| crystal | symmetry | functional | bulk elastic modulus [GPa] |
|---|---|---|---|
| Rh2InGa | P4/mmm | r2SCAN+rVV10 | 196 |
| CsNaZr6Co2P4S4 | R-3m | r²SCAN | 97 |
| Na14Hg | P42/mnm | r²SCAN | 8 |
| Ba4FeMo3O16 | P-4 | r2SCAN+U | 65 |
| Ti7MoN8 | Immm | r²SCAN | 300 |
| Y4CoIr3Al4 | Pm | r²SCAN | 116 |
| Ta49Ni11Si12 | P422 | r²SCAN | 228 |
| ScRu2Sb | Fm-3m | r2SCAN+rVV10 | 205 |